Calculated properties

When Eu2Sr2SbAsO [I4mm, no. 107] is calculated with r2SCAN+rVV10, the net spin moment is 2.00 μB/atom.
When PaY2Li2S6 [C2/m, no. 12] is calculated with r²SCAN, the net spin moment is 0.09 μB/atom.
We ran r²SCAN on EuRb3F6 [R-3m, no. 166] and found that its net spin moment is 0.60 μB/atom.
When NpTl4S4 [C2/m, no. 12] is calculated with r2SCAN+rVV10, the net spin moment is 0.33 μB/atom.
When BiGd3O4I4 [Amm2, no. 38] is calculated with r2SCAN+rVV10, the net spin moment is 0.00 μB/atom.
We ran r2SCAN+U+rVV10 on Rb2TlMoCl6 [P21/m] and found that its net spin moment is 0.00 μB/atom.
When Ti2VNi12Al [P-6m2] is calculated with r²SCAN, the net spin moment is 0.00 μB/atom.
We ran r2SCAN+U on CrSO4F [C2/c, no. 15] and found that its net spin moment is 0.00 μB/atom.
We ran r2SCAN+rVV10 on C22H12MnO8 [P-1] and found that its net spin moment is 0.00 μB/atom.
We ran r2SCAN+rVV10 on UScKSe5 [Cmcm, no. 63] and found that its net spin moment is 0.00 μB/atom.
We ran r²SCAN on SnGaCo4Mn2 [R-3m, no. 166] and found that its net spin moment is 1.22 μB/atom.
When TiYGe [P4/nmm, no. 129] is calculated with r²SCAN, the net spin moment is 0.16 μB/atom.
We ran r²SCAN on Pt9RhCo2 [P4/mmm, no. 123] and found that its net spin moment is 0.00 μB/atom.
We ran r2SCAN+U on VCsP2O7 [P2_1/c, no. 14] and found that its net spin moment is 0.18 μB/atom.
When Fe3VAs4 [Pm, no. 6] is calculated with r²SCAN, the net spin moment is 0.38 μB/atom.
We ran r²SCAN on Rh5V2Si [Pbam, no. 55] and found that its net spin moment is 0.00 μB/atom.
We ran r2SCAN+rVV10 on ThCe2Cs3S6 [C2/m, no. 12] and found that its net spin moment is 0.00 μB/atom.
We ran r²SCAN on CeRu4Sn6 [I-42m] and found that its net spin moment is 0.00 μB/atom.
When TlNpVCl6 [P-31c] is calculated with r2SCAN+U+rVV10, the net spin moment is 0.00 μB/atom.
When NiIr [C2/m] is calculated with r²SCAN, the net spin moment is 0.00 μB/atom.
We ran r2SCAN+U on Pd2MnNa2O6 [C2/m, no. 12] and found that its net spin moment is 0.00 μB/atom.
When PuTlGeS4 [P-1, no. 2] is calculated with r2SCAN+rVV10, the net spin moment is 0.71 μB/atom.
We ran r²SCAN on TlIrEuH6 [F-43m, no. 216] and found that its net spin moment is 0.78 μB/atom.
When Pb4La5 [Pnma, no. 62] is calculated with r²SCAN, the net spin moment is 0.08 μB/atom.
When SrCePt2As2 [P-3m1] is calculated with r²SCAN, the net spin moment is 0.14 μB/atom.
When PtMgLiO4 [Imma, no. 74] is calculated with r²SCAN, the net spin moment is 0.14 μB/atom.
When GdCoAl4Si2 [P4/mmm] is calculated with r²SCAN, the net spin moment is 0.00 μB/atom.
We ran r²SCAN on Np3AgTl2O12 [R-3m, no. 166] and found that its net spin moment is 0.00 μB/atom.
We ran r²SCAN on Au3Pd12Nb [P4/mmm, no. 123] and found that its net spin moment is 0.06 μB/atom.
When VAg3CsS4 [P-43m, no. 215] is calculated with r2SCAN+rVV10, the net spin moment is 0.00 μB/atom.
When TiEuO3Br [C2/m, no. 12] is calculated with r²SCAN, the net spin moment is 1.00 μB/atom.
When Fe4VHf3 [P4/mmm, no. 123] is calculated with r²SCAN, the net spin moment is 0.28 μB/atom.